DFT results

detailed balance with unit sticking on rev-vdW-DF2 run on CHCCHCCHCHO on the (0001) surface of ruthenium (remark: this method missed its lab check on binding energies) finished: log10 k_des(200 °C) in s⁻¹ = -47.2, log10 k_des(300 °C) in s⁻¹ = -35.2, log10 k_des(400 °C) in s⁻¹ = -26.8
detailed balance with unit sticking on r2SCAN+rVV10//rev-vdW-DF2 run on 1,3-cyclohexadiene adsorbed on W(110), chd: 1,3-cyclohexadiene (remark: the same calculation in rev-vdW-DF2 missed its lab check on binding energies) finished: log10 k_des(200 °C) in s⁻¹ = -16.1, log10 k_des(300 °C) in s⁻¹ = -10.1, log10 k_des(400 °C) in s⁻¹ = -5.9
detailed balance with unit sticking on optB88-vdW//rev-vdW-DF2 run on adsorbed [Co(acac)2] on the (0001) surface of cobalt, acac: acetylacetonate (remark: the same calculation in rev-vdW-DF2 missed its lab check on binding energies) finished: log10 k_des(200 °C) in s⁻¹ = -6.0, log10 k_des(300 °C) in s⁻¹ = -1.3, log10 k_des(400 °C) in s⁻¹ = 2.0
detailed balance with unit sticking on optB88-vdW//rev-vdW-DF2 run on adsorbed SiI₄ on Si-terminated tetragonal WSi₂(112) (remark: the same calculation in rev-vdW-DF2 missed its lab check on binding energies; a pose with a barely broken bond is lower; some starts fell apart, so it may be short-lived) finished: log10 k_des(200 °C) in s⁻¹ = 7.7, log10 k_des(300 °C) in s⁻¹ = 9.2, log10 k_des(400 °C) in s⁻¹ = 10.3
detailed balance with unit sticking on rev-vdW-DF2 run on SiH₃OC(CH₃)(CHC(CH₃)(O)) on the Co/Si-terminated CoSi(100) surface (remark: this method missed its lab check on binding energies; a lower, chelated state may have been missed) finished: log10 k_des(200 °C) in s⁻¹ = -10.8, log10 k_des(300 °C) in s⁻¹ = -5.4, log10 k_des(400 °C) in s⁻¹ = -1.7
detailed balance with unit sticking on r2SCAN+rVV10//rev-vdW-DF2 run on adsorbed SiH₃OC(CH₃)(CHC(CH₃)(O)) on PtSi(011) (Si termination, lattice parameters b < a < c) (remark: the same calculation in rev-vdW-DF2 missed its lab check on binding energies; a lower, chelated state may have been missed) finished: log10 k_des(200 °C) in s⁻¹ = -11.8, log10 k_des(300 °C) in s⁻¹ = -6.4, log10 k_des(400 °C) in s⁻¹ = -2.7
detailed balance with unit sticking on optB88-vdW//rev-vdW-DF2 run on SiCl₄ adsorbed on the (110) facet of tetragonal-phase MoSi₂ terminated by molybdenum and silicon (remark: the same calculation in rev-vdW-DF2 missed its lab check on binding energies) finished: log10 k_des(200 °C) in s⁻¹ = -3.3, log10 k_des(300 °C) in s⁻¹ = -0.1, log10 k_des(400 °C) in s⁻¹ = 2.2
detailed balance with unit sticking on r2SCAN+rVV10//rev-vdW-DF2 run on N2 adsorbed on Al/Co-terminated CoAl(110) (remark: the same calculation in rev-vdW-DF2 missed its lab check on binding energies; the slab's lower magnetic state isn't used) finished: log10 k_des(200 °C) in s⁻¹ = 4.9, log10 k_des(300 °C) in s⁻¹ = 6.7, log10 k_des(400 °C) in s⁻¹ = 8.0
detailed balance with unit sticking on rev-vdW-DF2 run on AlH₂(N(CH₃)₂) on the Al/Rh-terminated RhAl(110) surface (remark: this method missed its lab check on binding energies) finished: log10 k_des(200 °C) in s⁻¹ = -17.2, log10 k_des(300 °C) in s⁻¹ = -11.5, log10 k_des(400 °C) in s⁻¹ = -7.4
detailed balance with unit sticking on r2SCAN+rVV10//rev-vdW-DF2 run on Al(CH₃)F₂ on the (321) surface of molybdenum (remark: the same calculation in rev-vdW-DF2 missed its lab check on binding energies) finished: log10 k_des(200 °C) in s⁻¹ = -12.2, log10 k_des(300 °C) in s⁻¹ = -7.1, log10 k_des(400 °C) in s⁻¹ = -3.5
detailed balance with unit sticking on rev-vdW-DF2 run on Al(C2H5)2Cp adsorbed on Al/Sc-terminated Al3Sc(111) (remark: this method missed its lab check on binding energies) finished: log10 k_des(200 °C) in s⁻¹ = 2.7, log10 k_des(300 °C) in s⁻¹ = 5.7, log10 k_des(400 °C) in s⁻¹ = 7.7
detailed balance with unit sticking on RPBE//rev-vdW-DF2 run on atomic I surface species on the Al-terminated (110) face of Al₃Ta (remark: the same calculation in rev-vdW-DF2 missed its lab check on binding energies) finished: log10 k_des(200 °C) in s⁻¹ = -12.3, log10 k_des(300 °C) in s⁻¹ = -7.8, log10 k_des(400 °C) in s⁻¹ = -4.6
detailed balance with unit sticking on optB88-vdW//rev-vdW-DF2 run on CO₂ on Al-terminated Al₃Ti(110) (remark: the same calculation in rev-vdW-DF2 missed its lab check on binding energies) finished: log10 k_des(200 °C) in s⁻¹ = 6.9, log10 k_des(300 °C) in s⁻¹ = 8.6, log10 k_des(400 °C) in s⁻¹ = 9.7
detailed balance with unit sticking on r2SCAN+rVV10//rev-vdW-DF2 run on Ir(acac)(CO)2 adsorbed on Al/Ir-terminated IrAl(110), acac: acetylacetonate (remark: the same calculation in rev-vdW-DF2 missed its lab check on binding energies) finished: log10 k_des(200 °C) in s⁻¹ = -14.1, log10 k_des(300 °C) in s⁻¹ = -8.4, log10 k_des(400 °C) in s⁻¹ = -4.4
detailed balance with unit sticking on optB88-vdW//rev-vdW-DF2 run on SiFI₃ on Si-terminated TaSi₂(10-12) (remark: the same calculation in rev-vdW-DF2 missed its lab check on binding energies) finished: log10 k_des(200 °C) in s⁻¹ = 9.8, log10 k_des(300 °C) in s⁻¹ = 11.0, log10 k_des(400 °C) in s⁻¹ = 11.8
detailed balance with unit sticking on optB88-vdW//rev-vdW-DF2 run on CH₃C(CH₂)OH on Ru/Si-terminated RuSi(110) (CsCl prototype) (remark: the same calculation in rev-vdW-DF2 missed its lab check on binding energies) finished: log10 k_des(200 °C) in s⁻¹ = 7.8, log10 k_des(300 °C) in s⁻¹ = 9.3, log10 k_des(400 °C) in s⁻¹ = 10.4
detailed balance with unit sticking on RPBE//rev-vdW-DF2 run on PtO on the (111) surface of platinum (remark: the same calculation in rev-vdW-DF2 missed its lab check on binding energies) finished: log10 k_des(200 °C) in s⁻¹ = -17.0, log10 k_des(300 °C) in s⁻¹ = -11.2, log10 k_des(400 °C) in s⁻¹ = -7.1
detailed balance with unit sticking on rev-vdW-DF2 run on adsorbed Al(N(CH3)2)2Cl on the Al–Ni-terminated (110) surface of NiAl (remark: this method missed its lab check on binding energies) finished: log10 k_des(200 °C) in s⁻¹ = -7.7, log10 k_des(300 °C) in s⁻¹ = -3.0, log10 k_des(400 °C) in s⁻¹ = 0.4
detailed balance with unit sticking on optB88-vdW//rev-vdW-DF2 run on cyclo[CH2CH2CH2CH2CH2CH2] adsorbed on Al-terminated RuAl(100) (remark: the same calculation in rev-vdW-DF2 missed its lab check on binding energies) finished: log10 k_des(200 °C) in s⁻¹ = 9.8, log10 k_des(300 °C) in s⁻¹ = 10.7, log10 k_des(400 °C) in s⁻¹ = 11.2
detailed balance with unit sticking on r2SCAN+rVV10//rev-vdW-DF2 run on BF3 adsorbed on Rh(111) (remark: the same calculation in rev-vdW-DF2 missed its lab check on binding energies; the slab's lower magnetic state isn't used) finished: log10 k_des(200 °C) in s⁻¹ = 11.4, log10 k_des(300 °C) in s⁻¹ = 11.8, log10 k_des(400 °C) in s⁻¹ = 12.1
detailed balance with unit sticking on r2SCAN+rVV10//rev-vdW-DF2 run on CH3N(CH3)CH2CHNCH3 adsorbed on Si-terminated CoSi2(111) (remark: the same calculation in rev-vdW-DF2 missed its lab check on binding energies) finished: log10 k_des(200 °C) in s⁻¹ = -5.2, log10 k_des(300 °C) in s⁻¹ = -0.9, log10 k_des(400 °C) in s⁻¹ = 2.2
detailed balance with unit sticking on rev-vdW-DF2 run on adsorbed CH₂NH on Si-terminated C54-TiSi₂(111) (remark: this method missed its lab check on binding energies) finished: log10 k_des(200 °C) in s⁻¹ = -0.3, log10 k_des(300 °C) in s⁻¹ = 2.9, log10 k_des(400 °C) in s⁻¹ = 5.0
detailed balance with unit sticking on rev-vdW-DF2 run on I adatom on Cu(111) (remark: this method missed its lab check on binding energies) finished: log10 k_des(200 °C) in s⁻¹ = -16.1, log10 k_des(300 °C) in s⁻¹ = -10.8, log10 k_des(400 °C) in s⁻¹ = -7.2
detailed balance with unit sticking on rev-vdW-DF2 run on MoF₃ on Si-terminated Mo₃Si(110) (remark: this method missed its lab check on binding energies) finished: log10 k_des(200 °C) in s⁻¹ = -21.5, log10 k_des(300 °C) in s⁻¹ = -14.7, log10 k_des(400 °C) in s⁻¹ = -9.9
detailed balance with unit sticking on RPBE//rev-vdW-DF2 run on SiI₄ on Si-terminated Mo₅Si₃(110) (remark: the same calculation in rev-vdW-DF2 missed its lab check on binding energies) finished: log10 k_des(200 °C) in s⁻¹ = 10.2, log10 k_des(300 °C) in s⁻¹ = 11.4, log10 k_des(400 °C) in s⁻¹ = 12.2
detailed balance with unit sticking on rev-vdW-DF2 run on TiF4 adsorbed on Al-terminated γ-TiAl(110) (remark: this method missed its lab check on binding energies) finished: log10 k_des(200 °C) in s⁻¹ = -8.3, log10 k_des(300 °C) in s⁻¹ = -3.8, log10 k_des(400 °C) in s⁻¹ = -0.7
detailed balance with unit sticking on RPBE//rev-vdW-DF2 run on SiI₂ adsorbed on Ni-terminated δ-Ni₂Si(100) (axes b < a < c) (remark: the same calculation in rev-vdW-DF2 missed its lab check on binding energies; a bond is so stretched that an adsorbate may be little more than its pieces) finished: log10 k_des(200 °C) in s⁻¹ = -7.4, log10 k_des(300 °C) in s⁻¹ = -3.2, log10 k_des(400 °C) in s⁻¹ = -0.2
detailed balance with unit sticking on r2SCAN+rVV10//rev-vdW-DF2 run on C₂H₂/NiSi(010) (Ni/Si-terminated, axis convention b < a < c) (remark: the same calculation in rev-vdW-DF2 missed its lab check on binding energies) finished: log10 k_des(200 °C) in s⁻¹ = -15.3, log10 k_des(300 °C) in s⁻¹ = -9.6, log10 k_des(400 °C) in s⁻¹ = -5.7
detailed balance with unit sticking on optB88-vdW//rev-vdW-DF2 run on CO₂ on the (111) surface of iridium (remark: the same calculation in rev-vdW-DF2 missed its lab check on binding energies) finished: log10 k_des(200 °C) in s⁻¹ = 11.8, log10 k_des(300 °C) in s⁻¹ = 12.0, log10 k_des(400 °C) in s⁻¹ = 12.2
detailed balance with unit sticking on r2SCAN+rVV10//rev-vdW-DF2 run on F adatom on Si/Ti-terminated Ti₅Si₃(0001) (remark: the same calculation in rev-vdW-DF2 missed its lab check on binding energies; run without spin, with rev-vdW-DF2's change with spin added; the program warned about an electronic state) finished: log10 k_des(200 °C) in s⁻¹ = -53.2, log10 k_des(300 °C) in s⁻¹ = -41.3, log10 k_des(400 °C) in s⁻¹ = -33.0
detailed balance with unit sticking on r2SCAN+rVV10//rev-vdW-DF2 run on atomic I adsorbed on Sc/Si-terminated ScSi(010) (axes c < a < b) (remark: the same calculation in rev-vdW-DF2 missed its lab check on binding energies; the program warned about an electronic state) finished: log10 k_des(200 °C) in s⁻¹ = -28.3, log10 k_des(300 °C) in s⁻¹ = -21.0, log10 k_des(400 °C) in s⁻¹ = -15.8
detailed balance with unit sticking on optB88-vdW//rev-vdW-DF2 run on HCHO on the (111) surface of nickel (remark: the same calculation in rev-vdW-DF2 missed its lab check on binding energies) finished: log10 k_des(200 °C) in s⁻¹ = 7.0, log10 k_des(300 °C) in s⁻¹ = 8.7, log10 k_des(400 °C) in s⁻¹ = 9.9